zinc-blende AlAs in #216, Si-on-Al substitution complexed with a Si-on-Al substitution; r2SCAN meta-GGA; ε(2+/0) − Ev 1.48 eV
spinel Ge3N4, N on the Ge site, site 8a at 0.12 0.12 0.12; DD-RSH-CAM (remark: further charges may be stable); ε(+/-) − Ev 2.20 eV; Ec − ε(+/-) 1.63 eV; ε(-/2-) − Ev 3.74 eV; Ec − ε(-/2-) 0.09 eV
In7AlP8 in F-43m, P on Al's site, in the growth that favours it most; r²SCAN+rVV10 with HSE06 band edges; formation energy (charge +2, Fermi level at VBM) 0.21 eV; formation energy (charge +1, Fermi level at VBM) 0.94 eV; formation energy (charge 0, Fermi level at VBM) 1.89 eV; formation energy (charge -1, Fermi level at VBM) 3.51 eV; formation energy (charge -2, Fermi level at VBM) 5.58 eV
delafossite CuGaO2 in #166, Si-on-Ga substitution; r²SCAN with HSE06 band edges (remark: further charges may be stable); ε(+/0) − Ev 2.38 eV; Ec − ε(+/0) 0.07 eV
HfO2 in #29, Al-on-Hf substitution complexed with a Ta-on-Hf substitution; HSE06 hybrid DFT (remark: some electrons of Al_Hf–Ta_Hf(-3) may be the host's own); ε(2-/3-) − Ev 5.35 eV; Ec − ε(2-/3-) 0.73 eV
Al2MgO6Ti in #146, Li-on-Mg substitution; r²SCAN with HSE06 band edges (remark: further charges may be stable); FWHM at room temperature of the luminescence from electron capture by a centre of charge 0 0.75 eV
4H-CSi in #186, Mo-on-Si substitution, site 2a at 0 0 0; r²SCAN with HSE06 band edges; FWHM at room temperature of the luminescence from electron capture by a centre of charge +1 0.40 eV
B-O5Ta2, Au-on-Ta substitution; DD-RSH-CAM; zero-phonon line for electron capture in charge state -1 3.29 eV; Franck–Condon shift for electron capture at charge -1 1.24 eV; average phonon energy ⟨ħω⟩ for electron trapping at a defect of charge -1 77 meV; lower limit of the Huang-Rhys parameter for electron capture at q = -1 16.2; classical ΔEb for nonradiative electron capture at charge -1 0.85 eV; emission peak energy for radiative electron capture in charge state -1 2.05 eV
Ba3I2S4 in #15, Se-on-I substitution; r²SCAN+rVV10 with HSE06 band edges; ε(+/0) − Ev 0.73 eV; Ec − ε(+/0) 2.52 eV; ε(0/-) − Ev 0.85 eV; Ec − ε(0/-) 2.40 eV
FeO7RhSr3 in #107; r²SCAN+U; net magnetization 0.00 μB per atom
FeSi-type RuSi(111) slab in #198, top layer a half-occupied layer of Ru, then 3 Si, from the bulk band edges; HSE06 hybrid DFT; E_vac − E_CBM 4.20 eV
BeCd4S5 in #82, Be interstitial, in the growth that favours it most; r²SCAN with HSE06 band edges (remark: further charges may be stable); formation energy (charge +2, Fermi level at VBM) -1.66 eV; formation energy (charge +1, Fermi level at VBM) 0.81 eV; formation energy (charge 0, Fermi level at VBM) 3.37 eV